Relaxed structures from a DFT study of the reaction TiCl3* → TiCl2* + Cl* (further dissociation; following TiCl4 → TiCl3* + Cl*; the grafted Ti is bonded to two Ge of the surface) on bare Ge(100), with buckled dimers (p(2×2))

They can include metastable forms and reference structures, such as a clean host or a free molecule. Learned potentials proposed many of the starting structures, and made any amorphous part.

A slab (Cl4Ge56H16Ti), relaxed in r2SCAN+rVV10 with the first 32 atoms held:
77
Lattice="11.3135 0 0 0 11.3135 0 0 0 25" pbc="T T F"
H 3.683 0.842 6.007
H 9.322 0.855 6
H 4.815 1.974 6.007
H 10.459 1.992 6
H 0.855 3.665 6
H 6.498 3.683 6.007
H 1.992 4.802 6
H 7.63 4.815 6.007
H 3.665 6.511 6
H 9.34 6.498 6.007
H 4.802 7.649 6
H 10.472 7.63 6.007
H 0.842 9.34 6.007
H 6.511 9.322 6
H 1.974 10.472 6.007
H 7.649 10.459 6
Ge 2.828 0 6.938
Ge 8.485 0 6.938
Ge 0 2.828 6.938
Ge 5.657 2.828 6.938
Ge 2.828 5.657 6.938
Ge 8.485 5.657 6.938
Ge 0 8.485 6.938
Ge 5.657 8.485 6.938
Ge 1.414 1.414 8.352
Ge 7.071 1.414 8.352
Ge 4.243 4.243 8.352
Ge 9.899 4.243 8.352
Ge 1.414 7.071 8.352
Ge 7.071 7.071 8.352
Ge 4.243 9.899 8.352
Ge 9.899 9.899 8.352
Ge 11.304 0.012 9.756
Ge 8.526 2.787 9.757
Ge 2.784 2.873 9.765
Ge 0.016 5.641 9.761
Ge 5.644 5.667 9.755
Ge 2.87 8.443 9.757
Ge 8.45 8.52 9.76
Ge 5.66 11.31 9.765
Ge 4.218 1.442 11.099
Ge 7.086 4.225 11.071
Ge 9.889 7.084 11.082
Ge 1.435 9.886 11.073
Ge 9.926 1.402 11.256
Ge 1.396 4.26 11.277
Ge 4.254 7.043 11.256
Ge 7.054 9.915 11.252
Ge 8.515 5.615 12.442
Ge 0.044 8.457 12.444
Ge 5.671 2.834 12.478
Ge 2.827 11.302 12.479
Ge 8.472 0.018 12.702
Ge 11.306 2.826 12.737
Ge 2.83 5.664 12.738
Ge 5.639 8.497 12.7
Ge 7.148 7.011 13.973
Ge 9.956 9.818 13.975
Ge 1.572 1.446 14.075
Ge 7.104 1.569 14.07
Ge 4.205 4.08 14.075
Ge 9.73 4.219 14.054
Ge 1.434 7.237 14.056
Ge 4.086 9.861 14.072
Ge 4.964 0.687 14.848
Ge 6.358 4.887 14.887
Ge 0.764 10.608 14.89
Ge 10.834 6.132 15.147
Ge 9.053 7.912 15.245
Ge 3.269 2.383 15.694
Ge 8.089 3.235 15.706
Ge 2.422 8.878 15.708
Cl 6.843 10.239 17.11
Cl 11.302 5.661 17.239
Ti 8.335 8.679 17.545
Cl 7.53 6.828 18.371
Cl 10.226 9.405 18.352

A slab (Cl4Ge56H16Ti), relaxed in r2SCAN+rVV10 with the first 32 atoms held:
77
Lattice="11.3135 0 0 0 11.3135 0 0 0 25" pbc="T T F"
H 3.683 0.842 6.007
H 9.322 0.855 6
H 4.815 1.974 6.007
H 10.459 1.992 6
H 0.855 3.665 6
H 6.498 3.683 6.007
H 1.992 4.802 6
H 7.63 4.815 6.007
H 3.665 6.511 6
H 9.34 6.498 6.007
H 4.802 7.649 6
H 10.472 7.63 6.007
H 0.842 9.34 6.007
H 6.511 9.322 6
H 1.974 10.472 6.007
H 7.649 10.459 6
Ge 2.828 0 6.938
Ge 8.485 0 6.938
Ge 0 2.828 6.938
Ge 5.657 2.828 6.938
Ge 2.828 5.657 6.938
Ge 8.485 5.657 6.938
Ge 0 8.485 6.938
Ge 5.657 8.485 6.938
Ge 1.414 1.414 8.352
Ge 7.071 1.414 8.352
Ge 4.243 4.243 8.352
Ge 9.899 4.243 8.352
Ge 1.414 7.071 8.352
Ge 7.071 7.071 8.352
Ge 4.243 9.899 8.352
Ge 9.899 9.899 8.352
Ge 5.658 -0.001 9.766
Ge 11.305 0.013 9.759
Ge 8.525 2.786 9.759
Ge 2.785 2.871 9.767
Ge 0.018 5.64 9.755
Ge 5.642 5.667 9.757
Ge 2.869 8.446 9.758
Ge 8.447 8.524 9.759
Ge 4.218 1.443 11.105
Ge 7.082 4.222 11.073
Ge 9.891 7.084 11.067
Ge 1.44 9.89 11.079
Ge 9.924 1.401 11.262
Ge 1.394 4.261 11.275
Ge 4.252 7.045 11.26
Ge 7.051 9.92 11.253
Ge 8.515 5.622 12.425
Ge 0.036 8.459 12.433
Ge 5.666 2.835 12.488
Ge 2.832 11.305 12.494
Ge 8.47 0.014 12.71
Ge 11.304 2.831 12.739
Ge 2.822 5.665 12.738
Ge 5.64 8.499 12.704
Ge 9.721 4.233 14.04
Ge 7.168 7.014 13.956
Ge 1.422 7.244 14.046
Ge 9.95 9.799 13.973
Ge 1.565 1.452 14.083
Ge 7.105 1.57 14.081
Ge 4.197 4.089 14.081
Ge 4.095 9.86 14.092
Ge 4.969 0.69 14.867
Ge 6.354 4.897 14.867
Ge 0.757 10.609 14.876
Ge 10.828 6.136 15.152
Ge 9.032 7.924 15.302
Ge 3.269 2.384 15.696
Ge 8.085 3.253 15.693
Ge 2.406 8.88 15.7
Cl 0.067 5.581 17.197
Cl 8.19 11.045 17.221
Cl 5.923 8.189 17.412
Ti 8.008 8.868 17.436
Cl 9.23 8.006 19.004

A slab (Cl4Ge56H16Ti), relaxed in r2SCAN+rVV10 with the first 32 atoms held:
77
Lattice="11.3135 0 0 0 11.3135 0 0 0 25" pbc="T T F"
H 3.683 0.842 6.007
H 9.322 0.855 6
H 4.815 1.974 6.007
H 10.459 1.992 6
H 0.855 3.665 6
H 6.498 3.683 6.007
H 1.992 4.802 6
H 7.63 4.815 6.007
H 3.665 6.511 6
H 9.34 6.498 6.007
H 4.802 7.649 6
H 10.472 7.63 6.007
H 0.842 9.34 6.007
H 6.511 9.322 6
H 1.974 10.472 6.007
H 7.649 10.459 6
Ge 2.828 0 6.938
Ge 8.485 0 6.938
Ge 0 2.828 6.938
Ge 5.657 2.828 6.938
Ge 2.828 5.657 6.938
Ge 8.485 5.657 6.938
Ge 0 8.485 6.938
Ge 5.657 8.485 6.938
Ge 1.414 1.414 8.352
Ge 7.071 1.414 8.352
Ge 4.243 4.243 8.352
Ge 9.899 4.243 8.352
Ge 1.414 7.071 8.352
Ge 7.071 7.071 8.352
Ge 4.243 9.899 8.352
Ge 9.899 9.899 8.352
Ge 11.31 0.003 9.764
Ge 8.517 2.797 9.755
Ge 2.792 2.867 9.757
Ge 0.015 5.647 9.759
Ge 5.641 5.673 9.762
Ge 2.876 8.437 9.762
Ge 8.447 8.522 9.756
Ge 5.666 11.299 9.759
Ge 4.225 1.431 11.081
Ge 7.082 4.231 11.082
Ge 9.882 7.088 11.08
Ge 1.443 9.87 11.09
Ge 9.91 1.404 11.243
Ge 1.415 4.273 11.256
Ge 4.26 7.054 11.28
Ge 7.04 9.898 11.256
Ge 2.831 0.003 12.475
Ge 5.623 2.857 12.453
Ge 8.457 5.691 12.452
Ge 11.309 8.482 12.476
Ge 0.017 2.824 12.682
Ge 8.489 11.297 12.682
Ge 2.841 5.647 12.751
Ge 5.666 8.473 12.751
Ge 1.557 1.456 14.049
Ge 6.998 1.466 13.98
Ge 9.847 4.315 13.98
Ge 4.26 4.093 14.075
Ge 7.221 7.054 14.074
Ge 1.457 7.233 14.077
Ge 9.857 9.757 14.051
Ge 4.079 9.857 14.077
Ge 0.673 10.64 14.826
Ge 4.866 0.701 14.88
Ge 10.614 6.446 14.882
Ge 7.904 3.409 15.18
Ge 6.118 5.197 15.3
Ge 3.219 2.434 15.677
Ge 8.878 8.095 15.678
Ge 2.357 8.956 15.677
Cl 8.597 2.71 17.143
Ti 5.845 5.485 17.832
Cl 4.325 7.042 17.958
Cl 5.161 3.541 18.537
Cl 7.804 6.125 18.536

A slab (Cl4Ge56H16Ti), relaxed in r2SCAN+rVV10 with the first 32 atoms held:
77
Lattice="11.3135 0 0 0 11.3135 0 0 0 25" pbc="T T F"
H 3.683 0.842 6.007
H 9.322 0.855 6
H 4.815 1.974 6.007
H 10.459 1.992 6
H 0.855 3.665 6
H 6.498 3.683 6.007
H 1.992 4.802 6
H 7.63 4.815 6.007
H 3.665 6.511 6
H 9.34 6.498 6.007
H 4.802 7.648 6
H 10.472 7.63 6.007
H 0.842 9.34 6.007
H 6.511 9.322 6
H 1.974 10.472 6.007
H 7.648 10.459 6
Ge 2.828 0 6.938
Ge 8.485 0 6.938
Ge 0 2.828 6.938
Ge 5.657 2.828 6.938
Ge 2.828 5.657 6.938
Ge 8.485 5.657 6.938
Ge 0 8.485 6.938
Ge 5.657 8.485 6.938
Ge 1.414 1.414 8.352
Ge 7.071 1.414 8.352
Ge 4.243 4.243 8.352
Ge 9.899 4.243 8.352
Ge 1.414 7.071 8.352
Ge 7.071 7.071 8.352
Ge 4.243 9.899 8.352
Ge 9.899 9.899 8.352
Ge 11.297 0.015 9.75
Ge 8.522 2.795 9.765
Ge 2.789 2.87 9.764
Ge 0.018 5.64 9.759
Ge 5.647 5.666 9.755
Ge 2.866 8.448 9.757
Ge 8.451 8.517 9.763
Ge 5.663 11.304 9.761
Ge 4.223 1.431 11.092
Ge 7.079 4.231 11.092
Ge 9.89 7.077 11.086
Ge 1.421 9.888 11.067
Ge 4.256 7.046 11.249
Ge 9.922 1.396 11.257
Ge 1.399 4.258 11.272
Ge 7.055 9.913 11.254
Ge 0.038 8.459 12.446
Ge 5.651 2.827 12.477
Ge 8.535 5.612 12.464
Ge 2.813 11.306 12.461
Ge 8.459 0.022 12.712
Ge 11.306 2.824 12.726
Ge 2.836 5.663 12.725
Ge 5.63 8.505 12.7
Ge 4.218 4.076 14.035
Ge 7.172 7.025 13.966
Ge 1.454 7.245 14.036
Ge 9.968 9.834 13.989
Ge 4.078 9.885 14.049
Ge 1.585 1.467 14.069
Ge 7.108 1.589 14.083
Ge 9.732 4.194 14.063
Ge 4.962 0.712 14.836
Ge 0.793 10.62 14.888
Ge 6.313 4.949 15.023
Ge 10.881 6.094 15.118
Ge 9.138 7.918 15.285
Ge 3.281 2.41 15.687
Ge 8.101 3.237 15.742
Ge 2.44 8.88 15.69
Ti 7.235 7.676 16.889
Cl 6.336 9.669 16.91
Cl 5.619 5.966 17.135
Cl 0.097 5.609 17.19
Cl 8.402 7.386 18.702

A slab (Cl4Ge56H16Ti), relaxed in r2SCAN+rVV10 with the first 32 atoms held:
77
Lattice="11.3135 0 0 0 11.3135 0 0 0 25" pbc="T T F"
H 3.683 0.842 6.007
H 9.322 0.855 6
H 4.815 1.974 6.007
H 10.459 1.992 6
H 0.855 3.665 6
H 6.498 3.683 6.007
H 1.992 4.802 6
H 7.63 4.815 6.007
H 3.665 6.511 6
H 9.34 6.498 6.007
H 4.802 7.648 6
H 10.472 7.63 6.007
H 0.842 9.34 6.007
H 6.511 9.322 6
H 1.974 10.472 6.007
H 7.648 10.459 6
Ge 2.828 0 6.938
Ge 8.485 0 6.938
Ge 0 2.828 6.938
Ge 5.657 2.828 6.938
Ge 2.828 5.657 6.938
Ge 8.485 5.657 6.938
Ge 0 8.485 6.938
Ge 5.657 8.485 6.938
Ge 1.414 1.414 8.352
Ge 7.071 1.414 8.352
Ge 4.243 4.243 8.352
Ge 9.899 4.243 8.352
Ge 1.414 7.071 8.352
Ge 7.071 7.071 8.352
Ge 4.243 9.899 8.352
Ge 9.899 9.899 8.352
Ge 11.306 0.01 9.755
Ge 8.518 2.792 9.757
Ge 2.793 2.865 9.76
Ge 0.025 5.64 9.759
Ge 5.64 5.674 9.758
Ge 2.862 8.447 9.764
Ge 8.452 8.514 9.758
Ge 5.662 11.309 9.76
Ge 4.225 1.438 11.097
Ge 7.079 4.228 11.074
Ge 9.897 7.082 11.075
Ge 1.427 9.891 11.088
Ge 9.918 1.398 11.249
Ge 7.041 9.9 11.243
Ge 1.42 4.263 11.27
Ge 4.251 7.054 11.265
Ge 8.532 5.61 12.426
Ge 5.624 2.873 12.466
Ge 0.011 8.476 12.458
Ge 2.837 11.306 12.486
Ge 0.026 2.8 12.704
Ge 5.651 8.488 12.72
Ge 8.465 11.31 12.685
Ge 2.838 5.665 12.756
Ge 7.177 6.95 13.922
Ge 6.988 1.483 13.996
Ge 9.854 4.28 13.994
Ge 1.419 7.247 14.029
Ge 9.913 9.809 14.026
Ge 1.579 1.446 14.08
Ge 4.257 4.113 14.088
Ge 4.073 9.84 14.09
Ge 4.867 0.691 14.888
Ge 0.744 10.612 14.891
Ge 7.908 3.413 15.216
Ge 10.833 6.188 15.166
Ge 6.087 5.183 15.388
Ge 9.025 7.957 15.38
Ge 3.245 2.442 15.707
Ge 2.384 8.873 15.696
Ti 7.089 7.092 16.751
Cl 5.69 8.728 17.141
Cl 8.495 2.695 17.191
Cl 0.15 5.598 17.171
Cl 8.015 6.148 18.472

A slab (Cl4Ge56H16Ti), relaxed in r2SCAN+rVV10 with the first 32 atoms held:
77
Lattice="11.3135 0 0 0 11.3135 0 0 0 25" pbc="T T F"
H 3.683 0.842 6.007
H 9.322 0.855 6
H 4.815 1.974 6.007
H 10.459 1.992 6
H 0.855 3.665 6
H 6.498 3.683 6.007
H 1.992 4.802 6
H 7.63 4.815 6.007
H 3.665 6.511 6
H 9.34 6.498 6.007
H 4.802 7.648 6
H 10.472 7.63 6.007
H 0.842 9.34 6.007
H 6.511 9.322 6
H 1.974 10.472 6.007
H 7.648 10.459 6
Ge 2.828 0 6.938
Ge 8.485 0 6.938
Ge 0 2.828 6.938
Ge 5.657 2.828 6.938
Ge 2.828 5.657 6.938
Ge 8.485 5.657 6.938
Ge 0 8.485 6.938
Ge 5.657 8.485 6.938
Ge 1.414 1.414 8.352
Ge 7.071 1.414 8.352
Ge 4.243 4.243 8.352
Ge 9.899 4.243 8.352
Ge 1.414 7.071 8.352
Ge 7.071 7.071 8.352
Ge 4.243 9.899 8.352
Ge 9.899 9.899 8.352
Ge 8.455 8.504 9.741
Ge 5.661 11.296 9.748
Ge 0.002 0.018 9.759
Ge 8.511 2.814 9.76
Ge 2.793 2.857 9.767
Ge 0.024 5.635 9.768
Ge 5.629 5.688 9.761
Ge 2.859 8.451 9.772
Ge 4.249 1.431 11.089
Ge 7.064 4.259 11.079
Ge 9.896 7.093 11.08
Ge 1.44 9.899 11.108
Ge 9.945 1.437 11.232
Ge 7.058 9.892 11.212
Ge 1.427 4.265 11.283
Ge 4.178 6.997 11.296
Ge 5.618 2.887 12.439
Ge 8.516 5.646 12.446
Ge 2.854 0.008 12.499
Ge 0.023 8.471 12.463
Ge 8.506 11.309 12.597
Ge 0.042 2.829 12.738
Ge 5.651 8.447 12.672
Ge 2.825 5.585 12.857
Ge 7.057 1.503 13.83
Ge 9.804 4.296 14.031
Ge 7.042 6.817 14.013
Ge 9.858 9.797 13.971
Ge 1.598 1.439 14.125
Ge 1.373 7.241 14.086
Ge 4.072 9.833 14.083
Ge 4.34 4.065 14.158
Ge 0.676 10.611 14.838
Ge 5.16 0.576 15.036
Ge 7.869 3.354 15.212
Ge 10.697 6.27 15.242
Ge 8.819 8.078 15.43
Ti 6.379 8.954 15.46
Ge 6.072 5.116 15.667
Ge 2.332 8.914 15.71
Ge 3.328 2.338 15.764
Cl 6.584 10.935 16.755
Cl 5.348 7.845 17.022
Cl 8.633 2.567 17.115
Cl 11.239 5.739 17.285

A slab (Cl4Ge56H16Ti), relaxed in r2SCAN+rVV10 with the first 32 atoms held:
77
Lattice="11.3135 0 0 0 11.3135 0 0 0 25" pbc="T T F"
H 3.683 0.842 6.007
H 9.322 0.855 6
H 4.815 1.974 6.007
H 10.459 1.992 6
H 0.855 3.665 6
H 6.498 3.683 6.007
H 1.992 4.802 6
H 7.63 4.815 6.007
H 3.665 6.511 6
H 9.34 6.498 6.007
H 4.802 7.648 6
H 10.472 7.63 6.007
H 0.842 9.34 6.007
H 6.511 9.322 6
H 1.974 10.472 6.007
H 7.648 10.459 6
Ge 2.828 0 6.938
Ge 8.485 0 6.938
Ge 0 2.828 6.938
Ge 5.657 2.828 6.938
Ge 2.828 5.657 6.938
Ge 8.485 5.657 6.938
Ge 0 8.485 6.938
Ge 5.657 8.485 6.938
Ge 1.414 1.414 8.352
Ge 7.071 1.414 8.352
Ge 4.243 4.243 8.352
Ge 9.899 4.243 8.352
Ge 1.414 7.071 8.352
Ge 7.071 7.071 8.352
Ge 4.243 9.899 8.352
Ge 9.899 9.899 8.352
Ge 11.297 0.022 9.75
Ge 8.491 2.8 9.765
Ge 2.805 2.855 9.765
Ge 0.026 5.644 9.758
Ge 5.632 5.677 9.756
Ge 2.854 8.464 9.754
Ge 8.455 8.508 9.766
Ge 5.681 11.292 9.759
Ge 4.244 1.415 11.094
Ge 7.046 4.242 11.104
Ge 9.885 7.058 11.089
Ge 1.406 9.893 11.084
Ge 9.903 1.4 11.234
Ge 4.264 7.091 11.239
Ge 1.424 4.257 11.26
Ge 7.057 9.896 11.264
Ge 5.662 2.786 12.525
Ge 8.533 5.579 12.46
Ge 0.006 8.468 12.461
Ge 2.899 11.238 12.464
Ge 8.466 0.021 12.702
Ge 11.264 2.87 12.675
Ge 2.815 5.732 12.701
Ge 5.665 8.469 12.742
Ge 1.448 1.379 13.946
Ge 7.228 6.965 13.94
Ge 9.901 9.802 14.024
Ge 7.166 1.604 14.076
Ge 9.726 4.191 14.079
Ge 4.396 4.379 14.053
Ge 1.406 7.249 14.05
Ge 4.107 9.841 14.115
Ge 3.526 2.261 14.82
Ge 0.771 10.53 14.88
Ge 5.255 0.469 15.133
Ge 10.816 6.135 15.135
Ge 6.328 5.049 15.39
Ge 9.051 7.955 15.407
Ge 2.432 8.849 15.723
Ge 8.134 3.199 15.758
Ti 7.11 7.004 16.767
Cl 0.174 5.572 17.145
Cl 5.52 8.412 17.233
Cl 5.401 0.514 17.319
Cl 8.053 6.004 18.458

A slab (Cl4Ge56H16Ti), relaxed in r2SCAN+rVV10 with the first 32 atoms held:
77
Lattice="11.3135 0 0 0 11.3135 0 0 0 25" pbc="T T F"
H 3.683 0.842 6.007
H 9.322 0.855 6
H 4.815 1.974 6.007
H 10.459 1.992 6
H 0.855 3.665 6
H 6.498 3.683 6.007
H 1.992 4.802 6
H 7.63 4.815 6.007
H 3.665 6.511 6
H 9.34 6.498 6.007
H 4.802 7.648 6
H 10.472 7.63 6.007
H 0.842 9.34 6.007
H 6.511 9.322 6
H 1.974 10.472 6.007
H 7.648 10.459 6
Ge 2.828 0 6.938
Ge 8.485 0 6.938
Ge 0 2.828 6.938
Ge 5.657 2.828 6.938
Ge 2.828 5.657 6.938
Ge 8.485 5.657 6.938
Ge 0 8.485 6.938
Ge 5.657 8.485 6.938
Ge 1.414 1.414 8.352
Ge 7.071 1.414 8.352
Ge 4.243 4.243 8.352
Ge 9.899 4.243 8.352
Ge 1.414 7.071 8.352
Ge 7.071 7.071 8.352
Ge 4.243 9.899 8.352
Ge 9.899 9.899 8.352
Ge 11.3 0.019 9.749
Ge 8.51 2.79 9.757
Ge 2.791 2.87 9.762
Ge 0.022 5.647 9.76
Ge 5.643 5.661 9.762
Ge 2.86 8.452 9.754
Ge 8.453 8.516 9.764
Ge 5.668 11.306 9.762
Ge 4.235 1.444 11.092
Ge 7.081 4.218 11.1
Ge 9.883 7.068 11.088
Ge 1.411 9.886 11.075
Ge 9.916 1.402 11.24
Ge 4.255 7.061 11.239
Ge 1.412 4.264 11.271
Ge 7.052 9.909 11.252
Ge 2.837 11.305 12.448
Ge 5.626 2.845 12.519
Ge 8.537 5.587 12.46
Ge 0.011 8.475 12.461
Ge 8.469 0.021 12.698
Ge 11.266 2.865 12.701
Ge 2.82 5.707 12.726
Ge 5.665 8.464 12.7
Ge 7.18 6.943 13.923
Ge 1.44 1.372 13.985
Ge 1.41 7.25 14.046
Ge 4.081 9.828 14.032
Ge 9.884 9.796 14.027
Ge 7.187 1.636 14.071
Ge 9.731 4.215 14.089
Ge 4.354 4.291 14.062
Ge 5.151 0.555 14.795
Ge 0.721 10.546 14.908
Ge 10.822 6.151 15.14
Ge 3.385 2.311 15.161
Ge 6.214 5.136 15.421
Ge 9.027 7.932 15.367
Ge 2.431 8.871 15.703
Ge 8.071 3.301 15.755
Ti 7.059 7.116 16.746
Cl 0.129 5.623 17.171
Cl 5.686 8.778 17.15
Cl 3.045 2.495 17.302
Cl 7.981 6.146 18.466
